DFT results

Crystal	System	Theory	Remark	Isotropic ¹⁷O hyperfine coupling [MHz]	Principal ¹⁷O hyperfine value (smallest in size) [MHz]	Principal ¹⁷O hyperfine value (middle in size) [MHz]	Principal ¹⁷O hyperfine value (largest in size) [MHz]
a-InGaZnO$_{4}$ at a low density of 5.53 g/cm³	O atom (neighbours Ga at 1.86 Å (which has 4 O), In at 2.07 Å (4 O), In at 2.23 Å (6 O); 2.83 Å from the defect) at an O vacancy (charge +1; the missing O was bonded to 1 In, 1 Ga and 2 Zn; nearest metals Ga at 1.8 Å, Zn at 2.0 Å, In at 2.3 Å, Zn at 2.6 Å and Ga at 3.5 Å)	HSE06 on r²SCAN geometries	not checked against measurements; a learned potential made the glass; this form is never the stable one in HSE06	-65.8	-53.7	-54.3	-89.5